Computed values

## ordered Sn₁.₅Si₅.₅C (space group P3m1), P incorporated on the Si sublattice (site 10 of 11), 2.27% P
DFT (LDA) results
remark: doubtful: the cells may differ in a second way, such as a distortion that only some of them made, so their differences needn't come from the stated change
density of states within about 0.4 eV of the Fermi level: 0.162 states/eV per atom

## Zn₂MnBa₂As₂O₂ (space group I4/mmm), neutral Ba-on-Mn antisite defect, 36-atom cell
DFT-r2SCAN results
density of states within about 0.4 eV of the Fermi level: 0.098 states/eV per atom
spin polarisation near the Fermi level: -47.52 %
net spin moment of the cell: 13.65 μB
largest spin moment on one atom: 3.839 μB

## Ba2TaRuO6 (space group P4/mmm), neutral H interstitial, 30-atom cell
DFT-r2SCAN results
density of states within about 0.4 eV of the Fermi level: 0.107 states/eV per atom
spin polarisation near the Fermi level: -56.58 %
net spin moment of the cell: 2 μB
largest spin moment on one atom: 0.715 μB

## strontium silver arsenide SrAg₆As₂ (space group P4/mmm)
r2SCAN+SOC results
density of states within about 0.4 eV of the Fermi level: 0.300 states/eV per atom

## Pt-Pd-Au-Bi compound PtPdAuBi (space group F-43m)
DFT-HSE06 results
remark: doubtful
density of states within about 0.4 eV of the Fermi level: 0.306 states/eV per atom

## ordered Ni₂Ge₀.₇₅Si₀.₂₅ (space group Imm2)
optB86b-vdW results
density of states within about 0.4 eV of the Fermi level: 0.549 states/eV per atom

## Ti-Ga compound Ti₅Ga₁₁ (space group P4mm)
HISS results
density of states within about 0.4 eV of the Fermi level: 0.243 states/eV per atom

## black phosphorus (P), Cl substitutional, 1 in 24
rev-vdW-DF2 results
remark: doubtful: it relaxed to a cell whose proportions differ from the given one's by over 8%
density of states within about 0.4 eV of the Fermi level: 0.243 states/eV per atom

## filled β-Mn-type Ni₂Mo₃N, neutral Ni vacancy, 24-atom cell
DFT-r2SCAN results
remark: doubtful: the average over energy may be far from the value at the Fermi level itself, and can even change the other way
density of states within about 0.4 eV of the Fermi level: 0.637 states/eV per atom

## Co-Ga compound CoGa₅ (space group I4/mcm), neutral Co vacancy, 24-atom cell
HSEsol results
density of states within about 0.4 eV of the Fermi level: 0.272 states/eV per atom

## silver gallium sulfide Ag₂GaS₃ (space group Cc)
r2SCAN-L results
density of states within about 0.4 eV of the Fermi level: 0.541 states/eV per atom

## hafnium tantalum nitride HfTa₅N₆ (space group P-3m1), neutral N vacancy (site 1 of 3), 48-atom cell
DFT-PBEsol results
density of states within about 0.4 eV of the Fermi level: 0.323 states/eV per atom

## titanium chromium arsenide TiCrAs (space group P-62m)
DFT-HSE06 results
density of states within about 0.4 eV of the Fermi level: 0.454 states/eV per atom

## calcium yttrium scandium telluride Ca₄Y₃ScTe₈ (space group R-3m), neutral Sc self-interstitial, 32-atom cell
HISS results
density of states within about 0.4 eV of the Fermi level: 0.372 states/eV per atom

## Hf-Pd-Ga compound Hf₄PdGa (space group P4/mcc), Au incorporated on the Pd sublattice, 1 in 4
r2SCAN+D3(BJ)-ATM results
density of states within about 0.4 eV of the Fermi level: 0.954 states/eV per atom

## CuSc₄C₂Sb (space group P-6m2), Ge incorporated on the Sb sublattice, 1 in 4
DFT-r2SCAN results
remark: doubtful: the cells may differ in a second way, such as a distortion that only some of them made, so their differences needn't come from the stated change
density of states within about 0.4 eV of the Fermi level: 0.469 states/eV per atom

## titanium molybdenum carbide Ti₃MoC₄ (space group R-3m), neutral C vacancy (next to 6 Ti), 32-atom cell
r2SCAN+SOC results
density of states within about 0.4 eV of the Fermi level: 0.308 states/eV per atom

## Ca-Zn-Al-Sn compound Ca₂Zn₄Al₃Sn (space group C222)
DFT-PBEsol results
remark: doubtful: it relaxed to a cell whose proportions differ from the given one's by over 8%
density of states within about 0.4 eV of the Fermi level: 0.268 states/eV per atom
shear modulus (Hill average): 45.19 GPa
Young's modulus (Hill average): 110.5 GPa
highest zone-centre vibration of the computed cell: 289.5 cm⁻¹
energy of mixing from CaZn2Al2 and CaZn2Sn2 in the I4/mmm structure: -5.886 meV/atom
Poisson's ratio (Hill average): 0.222

## Yb-Pt compound Yb₃Pt₄ (space group R-3), neutral Pt vacancy (site 2 of 3), 28-atom cell
TPSS results
density of states within about 0.4 eV of the Fermi level: 0.461 states/eV per atom

## GeSiC₃ (space group Cm), neutral Ge vacancy (site 2 of 2), 50-atom cell
DFT-PBEsol results
density of states within about 0.4 eV of the Fermi level: 0.139 states/eV per atom

## strontium platinum boride SrPt₂B (space group P3₂12), Ga incorporated on the B sublattice, 1 in 9
DFT-r2SCAN results
density of states within about 0.4 eV of the Fermi level: 0.344 states/eV per atom

## Ir-Ni-Zn compound IrNi₂Zn₄ (space group I4/mmm)
TPSS results
density of states within about 0.4 eV of the Fermi level: 0.368 states/eV per atom

## Ti-Cr-Al compound TiCrAl₆ (space group P4/mmm)
DFT-r2SCAN results
density of states within about 0.4 eV of the Fermi level: 0.343 states/eV per atom
spin polarisation near the Fermi level: -21.57 %
largest spin moment on one atom: 2.745 μB

## Sr2CaCu2 (space group P4/mbm), Y substituting for Ca, 1 in 6
DFT-PBEsol results
density of states within about 0.4 eV of the Fermi level: 0.662 states/eV per atom